First-principles data

Crystal	Space group	Case	Method	Remark	Result
PtSc4Te	P2_1/m	-	r2SCAN meta-GGA	-	enthalpy of formation -0.95 eV atom⁻¹
Ru3LaB2	P6/mmm	(30-31) surface plane	r2SCAN meta-GGA	-	surface energy σ 1.97 J/m²
NaBi5Ta4O18	Cm	(131) surface	r2SCAN meta-GGA	-	surface energy σ 0.95 J/m²
AlTi3	P6_3/mmc	(0001) surface plane	r2SCAN meta-GGA	on (0001), next to Al and Ti	r2SCAN dissociative adsorption energy of H2 (adjacent fragments) -2.03 eV
ordered Ga0.5Al0.5As0.5P0.5	R3m	Pt_Al	the study of a defect (r2SCAN, against HSE06's band edges)	-	defect formation energy (DFE) with E_F at the center of the band gap, under defect-favoring growth conditions 2.83 eV
ZrAg2F7	Cmcm	-	r2SCAN+rVV10	-	net spin moment 0.00 Bohr magnetons per atom
Cu2LaSb2	P4/nmm	-	r2SCAN+rVV10	-	V/N 21.6 A^3/atom
UAc3O7	Cmcm	-	derived from a search for surface states (r2SCAN)	-	fraction of the bulk semilocal band gap retained at the surface 47 %